Computed values

[r2SCAN+rVV10] LiCu2TaTe4 (space group P-42m): formation energy from the elements = -0.44 eV/atom